zinc-blende InP (F-43m), interstitial Ni, charge +1, 1 unpaired electron
functional: DFT (r2SCAN)
d(Ni–In) for the 3rd nearest In atom: 2.77 Å
Ni–In stretching force constant for the 3rd nearest In atom: 1.6 eV/Å²